Simulation summary

compound	symmetry	system	method	remark	result
amorphous In-Ga-Zn-O (In:Ga:Zn = 2:3:1)	-	O atom (neighbours Ga at 1.79 Å (which has 4 O), Ga at 2.00 Å (5 O), In at 2.13 Å (5 O); 2.48 Å from the defect) at interstitial H (charge -1; as H on metal; nearest metals Ga at 1.8 Å, In at 2.0 Å, Ga at 2.8 Å, Ga at 3.0 Å and Ga at 3.2 Å)	LAK ΔSCF on r²SCAN geometries	not checked against measurements; a learned potential made the glass; usually not the lowest form at this charge; without the cell's charged background, about 0.2 eV higher per unit of positive charge	O 1s BE shift vs. mean O BE of the defect-free film -0.49 eV
Al(CH3)2Br adsorbed on Al/Sc-terminated Al3Sc(111)	-	-	detailed balance with unit sticking on RPBE//rev-vdW-DF2	the same calculation in rev-vdW-DF2 missed its lab check on binding energies; some starts fell apart, so it may be short-lived	log10 of the desorption rate constant in s⁻¹ at 200 °C 11.8; log10 of the desorption rate constant in s⁻¹ at 300 °C 12.7; log10 of the desorption rate constant in s⁻¹ at 400 °C 13.3
MgCu2-type Al$_{2}$Sc	-	single-crystalline, (001) top surface, I ∥ [110], specularity parameter p = 0 at all surfaces	r²SCAN + a Boltzmann size-effect model	not checked against measurements; its bulk resistivity comes from a calculation that missed its lab check	295 K resistivity of a square nanowire, 5 nm × 5 nm cross-section 41.9 μΩ·cm; 295 K resistivity of a square nanowire, 10 nm × 10 nm cross-section 28.9 μΩ·cm; 295 K resistivity of a square nanowire, 20 nm × 20 nm cross-section 22.2 μΩ·cm
wurtzite AlN with Zn on 8.33% of the cation sites and Ti on 8.33% of the cation sites	-	(0001) film at -3% biaxial strain, one quasi-random Al40Zn4Ti4N48 cell	r²SCAN+rVV10	this method missed its lab check	high-frequency relative permittivity ε$_{∞}$ perpendicular to c 4.66; ε$_{∞}$,∥ 5.10
AlCl₃/NiAl(110), clean surface	-	molecular adsorption, coverage 1.08 nm⁻²	rev-vdW-DF2	the same calculation in r2SCAN+rVV10 missed its lab check	ΔE$_{ads}$ relative to ½ Al$_{2}$Cl$_{6}$(g) -1.05 eV
wet chemical oxidation of the Si-Si bond in silicon (cluster model SiF$_{3}$-SiH$_{3}$) by aqueous HO$_{2}$⁻	-	stepwise oxidation mechanism, 3 additional explicit waters, etchant concentration 1 mol/L	ωB97M-V/SMD//B3LYP-D4	this method missed its lab check; no saddle was found, so a constrained structure stands in for it	Gibbs free energy change at 25 °C from the separated reactants to transition state 1 (Si-O bond-forming step) 27.6 kJ mol⁻¹
hexagonal SiC	P6$_{3}$mc	cleavage fracture on (10$\bar{1}$1) planes, 4H, interlayer spacing 0.48 Å at the cut, complementary Si- and C-terminated faces	PBEsol on rescaled r²SCAN geometries	not checked against measurements; may depend on the slab's thickness	Griffith work of fracture after relaxation in a 1×1 in-plane cell (both fracture surfaces together) 6.60 J/m²; unrelaxed work of separation (both surfaces combined) 8.32 J/m²
one Zr atom on free-standing monolayer h-BN with a 21.8° tilt boundary of pentagons and heptagons, with B-B bonds	-	where it lands from above, in a periodic sheet of 96 atoms	r²SCAN+rVV10	the cell has a second, opposite boundary	E$_{HOMO}$ vs. vacuum level on the side with the atom -3.37 eV; ε$_{LUMO}$ relative to E$_{vac}$ on the atom's side -2.58 eV
dissociative electron ionisation of an isolated WHCl$_{4}$ molecule into WCl$_{4}$⁺, atomic hydrogen and 2 outgoing electrons	-	-	CCSD(T)//ωB97X-D3(BJ)	not checked against measurements	thermochemical threshold at 0 K 10.04 eV
HfSiO4 on Si(001)	-	Si atom (bonded to 4 O at 1.60 to 1.64 Å; 5.9 Å into the amorphous HfSiO4 from the interface) in a stack	HSE06 ΔSCF	atoms' shifts narrowly missed their lab check; one small model of the interface; the frozen core made Si's shifts 12% too large in test molecules; includes this model's interface dipole	ΔE$_{B}$(Si 2p) referenced to the average line position inside the silicon 3.39 eV
gaseous BO	-	name: boron monoxide	ωB97M-V//ωB97X-D3(BJ)	-	EA_adiab 2.66 eV
MoNi3	Pmmn	averaged over orientations, single crystal with fully diffuse surfaces, with the a axis shorter than b	RPBE + a Boltzmann size-effect model	not checked against measurements; its bulk resistivity comes from a calculation that missed its lab check	film resistivity ρ at t = 5 nm, T = 295 K 64.0 μΩ·cm; film resistivity ρ at t = 10 nm, T = 295 K 52.3 μΩ·cm; film resistivity ρ at t = 20 nm, T = 295 K 46.5 μΩ·cm; film resistivity ρ at t = 50 nm, T = 295 K 43.3 μΩ·cm
gaseous HfCl3(NCO)	-	name: trichloro(isocyanato)hafnium	ωB97X-D3(BJ)	-	Hirshfeld charge of the hafnium atom 0.75 e; Hirshfeld charge on each Cl atom -0.17 e; Hirshfeld charge on the isocyanato ligand -0.23 e
α-SiO$_{2}$(0001) (quartz) with 9.7 geminal Si–OH groups per nm²	-	reacted HCHO (turned into CH3O2 (with OH from the slab, on Si)), adsorbate coverage of 0.70 per nm²	r²SCAN on r²SCAN+rVV10 geometries	other products may be lower	adsorption-induced vacuum level shift ΔE$_{vac}$ (relative to the surface without adsorbate) -0.15 eV
aqueous cleavage of the Ti-N bond of Ti(OOH)(OH)2-NHTi(OH)3 (a cluster model of titanium nitride in peroxide) by HF with H3O⁺	-	with 3 extra waters treated explicitly, 1 mol L⁻¹ preassembled etchant, metal first coordinates the incoming group	ωB97M-V/SMD//B3LYP-D4	this method missed its lab check; includes the metal's uptake of water; the metal may hold too few waters; forms with a further bridge, which can be much lower, were left out	electronic energy change on forming the reactant complex from the isolated reactants -83.4 kJ mol⁻¹; electronic energy of TS1 (Ti–F bond formation and H transfer) relative to the separated reactants -67.7 kJ mol⁻¹; ΔE$_{elec}$ (separated reactants → INT, bond intact, new metal-bound group other than H2O) -132.9 kJ mol⁻¹; electronic energy ΔE of the product complex referenced to the free reactants -167.0 kJ mol⁻¹
the reaction CH3NC(CH2)NCH3* → CH3NC(CH2)NCH2* + H* on Si-terminated MnP-type RhSi(011) (axes b < a < c)	-	-	rev-vdW-DF2	-	d(C–H) at the transition state for the bond being cleaved 1.74 Å; magnitude of the imaginary vibrational wavenumber at the saddle point, slab kept rigid 394 cm^-1; net Bader charge of the adsorbate at the transition state -1.13 e; zero-point energy correction to the forward activation energy -0.17 eV